Simulation summary

| Crystal | Case | Functional | Remark | Impurity segregation energy from substitutional solution in bulk iridium, energetically most favourable site (negative if bound) [eV] |
|---|---|---|---|---|
| Sc at the Σ11 (113)[1-10] symmetric tilt grain boundary of fcc Ir | one solute per 0.86 nm² of boundary area | r²SCAN | this method missed its lab check | -0.28 |